First-principles data

Crystal & Symmetry & Method & Computed bandgap energy [eV] \\
\hline
ZnSi$_{7}$P$_{2}$ & I-4m2 & DFT-HSE06 & 0.85 \\
NiSO4 & Cmcm & DFT-HSE06 & 5.05 \\
Zr16Al4C13S7 & P3m1 & DFT-r2SCAN & 0.00 \\
K2ReO3 & Immm & DFT-HSE06 & 1.89 \\